DFT results

a single Nb adatom at an A step (with a square microfacet) of Pt(111)
functional: transition-state theory on PBEsol
remark: the same calculation in r2SCAN+rVV10 missed its lab check on barriers; the adatom is metastable, as it's lower once it enters or rearranges the surface; the prefactor is assumed, and may be tenfold off; only a scale, as the barrier is under 3 kT
step-down rate per path via exchange with a step-edge atom at 25 °C: 7.9e+11 s⁻¹
step-down rate per path via exchange with a step-edge atom at 100 °C: 1.1e+12 s⁻¹
step-down rate per path via exchange with a step-edge atom at 250 °C: 1.6e+12 s⁻¹
step-down rate per path via exchange with a step-edge atom at 400 °C: 1.9e+12 s⁻¹